First-principles data

HSE06 gives interstitial Ir in baddeleyite-type hafnium(IV) oxide (charge 0, spin 1/2, about C1 symmetry, nucleus: O with 3 Hf at 2.13 to 2.22 Å and 1 Ir at 2.15 Å, 2.15 Å from the atom with the most spin) (remark: this charge is never the stable one) a ¹⁷O HFC principal value Aii (lowest in magnitude) of -24.4 MHz, a ¹⁷O HFC principal value Aii (second largest in magnitude) of -24.9 MHz, a principal component of A(¹⁷O) with the largest absolute value of -89.9 MHz and a core spin-polarisation contribution to A_iso(¹⁷O) of 18.1 MHz.